compound & symmetry & theory & ΔHf [eV atom⁻¹] \\
\hline
Na2BaPb & Pmmn & r2SCAN+rVV10 & -0.41 \\
tetragonal BaPd2P2 & No. 123 & DFT-PBEsol & -0.86 \\
orthorhombic Ba2PdO3 & No. 71 & DFT-r2SCAN & -2.20 \\
monoclinic HoCCl & No. 12 & r2SCAN+rVV10 & -1.56 \\